Calculated properties

HSE06 gives monoclinic ordered Hf0.25Zr0.75Se1.75S0.25 (C2) (remark: doubtful: it includes the strain energy of another functional's geometry) an E_mix (ref. HfZr3S8 and HfZr3Se8, both C222) of -7.530 meV/atom. HSE06 predicts that monoclinic ordered Hf0.25Zr0.75Se0.5S1.5 (C2) (remark: doubtful: it includes the strain energy of another functional's geometry) has an E_mix (ref. HfZr3S8 and HfZr3Se8, both C222) of 13.68 meV/atom.